Simulation summary

1. amorphous InGaZnO4, O atom (neighbours Zn at 1.92 Å (which has 4 O), Zn at 2.05 Å (5 O), In at 2.10 Å (4 O), In at 2.36 Å (6 O); 2.94 Å from the defect) at an O vacancy (charge +1; the missing O was bonded to 2 In, 1 Ga and 1 Zn; nearest metals Zn at 2.2 Å, In at 2.2 Å, In at 2.4 Å, Ga at 2.8 Å and Zn at 3.2 Å): HSE06 on r2SCAN geometries (remark: not checked against measurements; a learned potential made the glass; it may ionize in a larger cell; this form is never the stable one in HSE06) isotropic component of the ¹⁷O hyperfine tensor -64.3 MHz, ¹⁷O hyperfine tensor eigenvalue closest to zero -52.2 MHz, ¹⁷O hyperfine principal value (intermediate in magnitude) -52.5 MHz, largest-magnitude principal value of the ¹⁷O hyperfine tensor -88.3 MHz
2. orthorhombic antipolar HfO$_2$ (space group No. 61, Pbca) containing cerium on 6.25% of its cation sites, fully relaxed Hf$_{30}$Ce$_2$O$_{64}$ supercell, one special quasi-random structure: LDA (remark: not checked against measurements) relative energy (polar Pca2_1 phase = 0) -13.9 meV per formula unit
3. zinc-blende CdTe, hydrogen in an interstitial position (H$_{\mathrm{i}}$), charge +1, C3v symmetry, local vibrational mode: the highest of 2, mainly a stretch of Te-H: r²SCAN H→D isotope shift of the defect's harmonic vibrational frequency -582.2 cm^-1, harmonic H/D frequency ratio with the defect's H replaced by D 1.408
4. the reaction CH3C* → CH2C* + H* on Al/Rh-terminated RhAl(110): harmonic transition-state theory on r2SCAN+rVV10//rev-vdW-DF2 (remark: the same calculation in rev-vdW-DF2 missed its lab check on barriers) log10 k$_{fwd}$ (s⁻¹) at 200 °C 6.3, log10 k$_{fwd}$ (s⁻¹) at 300 °C 7.3, log10 k$_{fwd}$ (s⁻¹) at 400 °C 7.9, log10 k$_b$ (s⁻¹ per site, unit coverages) at 300 °C 6.9
5. gas-phase ion-pair formation e⁻ + SiCpMe2 → SiCpMe⁺ + CH3⁻ + e⁻: r2SCAN-D4//ωB97X-D3(BJ) (remark: not checked against measurements) thermochemical threshold at 0 K 9.20 eV
6. monoclinic HfO$_2$, cobalt replacing hafnium (CoHf), charge -2, spin 3/2, about C1 symmetry, nucleus: O with 3 Hf at 2.09 to 2.17 Å and 1 Co at 2.29 Å, 2.29 Å from the atom with the most spin: r2SCAN on HSE06 geometries (remark: in a test radical the isotropic part was over 25% off the all-electron value) ¹⁷O isotropic hyperfine coupling constant -10.0 MHz, axial component of the ¹⁷O hyperfine tensor, (A∥ − A$_{iso}$)/2 -1.99 MHz
7. the gas-phase dissociative electron attachment e⁻ + InCl3(PH3) → InCl3⁻ + PH3: r2SCAN-D4//ωB97X-D3(BJ) (remark: not checked against measurements) thermochemical threshold at 0 K -1.82 eV
8. a-Si$_3$N$_4$ with 4.3 NH$_2$/nm² and 4.3 NH/nm², reaction N-H* + HfCpCl3 → N-Hf(C5H5)Cl2* + HCl (HfCpCl3 = trichloro(cyclopentadienyl)hafnium), lateral cell area 1.16 nm², under 10 Pa of gas: transition-state theory on r2SCAN+rVV10 (remark: not checked against measurements; its edge-sharing tetrahedra may be unusually reactive; one patch of a glass that a learned potential made; the adsorbed by-product has given its proton to another atom; the slab has a lower form) Arrhenius activation energy for desorption of the gaseous product at 250 °C 0.53 eV, log10 of the frequency factor for desorption of the gaseous product in s⁻¹ at 250 °C 16.6, log10 k in s⁻¹ for the product desorption step at 250 °C 11.5
9. hydrogenated amorphous silicon nitride (SiN:H) with 20% H (modelled as Si44N62H26), one CH4 molecule, at one cell's bottleneck, in a ring of 9 Si and 9 N atoms, centred 1.23 Å from the nearest atom of the undisturbed glass, closest contact H to H 1.59 Å: rev-vdW-DF2 on r2SCAN+rVV10 geometries (remark: not checked against measurements; the glass is a bond-switching model) permeation activation energy E$_P$ (maximum along the most favorable pathway through the glass, measured from the free gas) 3.36 eV, activation energy for diffusion, from the most stable site to the top of the easiest path through the glass 2.98 eV
10. the gas-phase ion-pair formation e⁻ + HtBu-amd → tBu-amd⁺ (rearranged) + H⁻ + e⁻, parent molecule: N,N'-di-tert-butylacetamidine: r2SCAN-D4//ωB97X-D3(BJ) (remark: not checked against measurements) thermochemical threshold at 0 K 8.57 eV
11. one Au atom on a free-standing 1H-WSe$_2$ sheet missing one complete WSe_6 trigonal prism: r2SCAN+rVV10 (remark: this method missed its lab check; the empty opening is metastable) binding energy at the most stable site, relative to the free atom (positive = bound) 5.53 eV, formation energy at the most stable site, referenced to bulk Au -1.71 eV, energy change from an adatom on the pristine sheet to the most stable site -4.58 eV
12. bare TiN(100) slab, reaction MeSH → SMe* + H* (by S-H scission, with the H going to the surface's N; MeSH = methanethiol), lateral cell area 1.16 nm², under 10 Pa of gas: transition-state theory on rev-vdW-DF2//r2SCAN+rVV10 (remark: this method missed its lab check on sticking probabilities; the product can fall back, so it assumes a further step that takes 1 s; with estimated vibrations) log10 of the site-normalised net rate (s⁻¹) at 150 °C, parallel reactions not considered -5.8, log10 of the site-normalised net rate (s⁻¹) at 250 °C, parallel reactions not considered -7.1, log10 of the site-normalised net rate (s⁻¹) at 350 °C, parallel reactions not considered -8.0, log10 of the site-normalised net rate (s⁻¹) at 450 °C, parallel reactions not considered -8.6
13. gaseous CMe4, name: neopentane: ωB97M-V without VV10//ωB97X-D3(BJ) electric dipole moment 0.00 D, isotropic static electronic polarizability 9.80 Å3
14. gaseous SnH2(thf), name: dihydrido(tetrahydrofuran)tin: ωB97M-V without VV10//ωB97X-D3(BJ) electric dipole moment 4.49 D
15. gaseous MoH(C6H6)(SiH3)(CO)2: ωB97X-D3(BJ) electric dipole moment 6.40 D
16. the gas-phase dissociative ionization e⁻ + V(NH2) → V + NH2⁺ + 2 e⁻: ωB97M-V//ωB97X-D3(BJ) (remark: not checked against measurements; a ground state's spin is unsure) thermochemical threshold at 0 K 14.44 eV
17. interstitial H in a stack of monoclinic HfO2(010) between Mo(110) electrodes with 5.6 more O per nm², 9.4×10¹³ defects/cm² in monoclinic HfO$_2$, 4.1 Å from the electrode's outermost atomic layer at interface 1: HSE06 (remark: one site in one model; the defect moves or rebonds away from this site; only one void was searched; not checked against measurements) E$_f$(E$_F$,electrode) relative to molecular H$_2$ 0.99 eV
18. an isolated pair of neutral Al and Rb atoms, lowest electronic state found, positive if the Rb end is positive: scalar-relativistic r2SCAN net electric dipole at a pair distance of 0.2 Å 2.14 D, net electric dipole at a pair distance of 0.25 Å 1.69 D, net electric dipole at a pair distance of 0.3 Å 0.81 D, net electric dipole at a pair distance of 0.35 Å 1.01 D, net electric dipole at a pair distance of 0.4 Å 2.34 D, net electric dipole at a pair distance of 0.45 Å 3.30 D
19. a-SiO$_2$ (4.1 OH/nm²), reaction O-H* + WCl5 → O-WCl4* + HCl at a full inhibitor layer of (dimethylamino)trimethylsilane (bound by SiMe3(NMe2) + H* → SiC3H9* + C2H7N; 2.8 per nm²), 1.45 nm² surface unit cell: optB88-vdW//r2SCAN+rVV10 (remark: not checked against measurements; one patch of a glass that a learned potential made; the slab has a lower form) TS energy relative to separated reactants 1.54 eV, barrier height measured from the adsorbed state 2.27 eV, ΔE$_{TS}$, inhibited minus uninhibited surface, each at its best site 2.08 eV, reaction energy from the separated reactants to the adsorbed products 0.98 eV, reaction energy between isolated reactants and isolated products 0.29 eV
20. Si-terminated RhSi(001) surface, MnP structure type, atomically flat and clean, as-cut spacing of 0.93 Å from the top layer to the (Rh) layer below, primitive surface cell: r²SCAN Δd$_{12}$/d$_{12}$ -14.9 %
21. bulk Si (Fd-3m) containing Sb_Si defects at a site fraction of 0.781% (3.9×10²⁰ cm⁻³), periodically doped with neutral impurities, r2SCAN cell parameters from before doping, excluding SOC: r²SCAN (remark: not checked against measurements) E$_F$ − E$_{CBM}$ 0.161 eV
22. CH$_2$C(CH)CH$_2$* → CH$_2$C(C)CH$_2$* + H* on Mo(111): rev-vdW-DF2 (remark: not checked against measurements) ΔE$_r$ (each adsorbed species calculated separately) -0.50 eV
23. amorphous 2:1:1 indium-gallium-zinc oxide, O atom (neighbours Ga at 1.84 Å (which has 3 O), In at 2.21 Å (6 O), In at 2.23 Å (5 O); 2.9 Å from the defect) at an O vacancy (charge +1; the missing O was bonded to 1 In, 1 Ga and 1 Zn; nearest metals Ga at 1.6 Å, In at 2.3 Å, Zn at 2.6 Å, Ga at 3.4 Å and Zn at 3.5 Å): HSE06 on r2SCAN geometries (remark: not checked against measurements; a learned potential made the glass; this form is never the stable one in HSE06) isotropic component of the ¹⁷O hyperfine tensor -34.8 MHz, ¹⁷O hyperfine tensor eigenvalue closest to zero -23.5 MHz, ¹⁷O hyperfine principal value (intermediate in magnitude) -23.9 MHz, largest-magnitude principal value of the ¹⁷O hyperfine tensor -56.9 MHz
24. the reaction cyclo[CCCH2CHCHCHCHCH]* → cyclo[CCCH2CHCHCCHCH]* + H* on Al/Ir-terminated IrAl(110): harmonic transition-state theory on rev-vdW-DF2 (remark: this method missed its lab check on barriers) log10 k$_{fwd}$ (s⁻¹) at 200 °C 0.4, log10 k$_{fwd}$ (s⁻¹) at 300 °C 2.7, log10 k$_{fwd}$ (s⁻¹) at 400 °C 4.3, log10 k$_b$ (s⁻¹ per site, unit coverages) at 300 °C 3.0
25. amorphous In-Ga-Zn oxide (In:Ga:Zn = 1:1:2), In atom (bonded to 5 O at 2.07 to 2.24 Å), defect-free, quenched sample 3: r2SCAN with semicore states (remark: such values missed their lab check, which had only other elements; a learned potential made the glass) ¹¹⁵In nuclear quadrupole coupling constant (C_Q) -239 MHz
26. an isolated pair of neutral H and Cs atoms, lowest electronic state found, spin-unrestricted: scalar-relativistic r2SCAN ⟨S²⟩ at 0.6 Å 0.00, ⟨S²⟩ at 0.7 Å 0.00, ⟨S²⟩ at 0.8 Å 0.41, ⟨S²⟩ at 0.9 Å 2.00, ⟨S²⟩ at 1 Å 2.00, ⟨S²⟩ at 1.1 Å 2.00
27. gaseous Ru(C4H6)(CO)3⁺, doublet, cation of: (butadiene)tricarbonylruthenium: ωB97X-D3(BJ) highest Hirshfeld spin population on one carbonyl ligand 0.07
28. ScSi in Cmcm, (131) surface, outer planes as cut: Si2/Sc/Sc/Si2 at depths of 0.0/0.4/1.7/2.1 Å, axes: 4.0 × 9.9 × 3.7 Å: RPBE//rev-vdW-DF2 (remark: not checked against measurements) E$_{surf}$ (at mid-range chemical potentials) 1.63 J m-2
29. amorphous 2:1:2 indium-gallium-zinc oxide, O atom (bonded to 3 In at 2.08 to 2.11 Å), quenched sample no. 2, free of defects: LAK on r2SCAN geometries (remark: such values missed their lab check; a learned potential made the glass; the sign means little, as η is near 1) C_Q(¹⁷O) -3.52 MHz
30. Ir(111) with one fcc-bound O atom per four top-layer Ir atoms (2×2 periodicity), surface Ir atom (bonded to O and 9 Ir, and to Ge of the adsorbate; 1.1 Å below the adsorbate-free surface's top heavy atom; one of 2 alike) beside reacted GeH4 (split into GeH2 (on Ir) and 2 × H (on Ir)), coverage 0.98 × 10¹⁴ cm⁻²: r2SCAN ΔSCF on r2SCAN+rVV10 geometries (remark: its lab check passed, but had no case like this; other products may be lower) BE(Ir 4f7/2) relative to the Fermi edge with single-line experimental calibration 60.80 eV, binding energy offset of the iridium 4f7/2 photoemission peak from the substrate's own peak -0.01 eV, initial-state contribution to the Ir 4f7/2 core-level shift relative to the substrate peak -0.18 eV, Ir 4f7/2 XPS shift due to final-state effects, measured from the substrate's own peak 0.17 eV
31. Si–Si bond scission by NH$_2$O⁻ in water for the silicon model cluster SiH$_2$(SiH$_3$)–SiH$_3$, extra explicit waters: 3, etchant: 1 M, mechanism: associative: LC-ωPBE-D3(BJ)/SMD//B3LYP-D4 (remark: this method missed its lab check) ΔG(separated reactants → product complex) at 25 °C -48.4 kJ/mol
32. MoSi$_2$(110) surface step COOH(a) → CO$_2$(a) + H(a) (tetragonal phase, Mo/Si-terminated): harmonic transition-state theory on optB88-vdW//rev-vdW-DF2 (remark: the same calculation in rev-vdW-DF2 missed its lab check on barriers) log10 k$_{fwd}$ (s⁻¹) at 200 °C 5.5, log10 k$_{fwd}$ (s⁻¹) at 300 °C 6.9, log10 k$_{fwd}$ (s⁻¹) at 400 °C 7.9, log10 k$_b$ (s⁻¹ per site, unit coverages) at 300 °C 2.6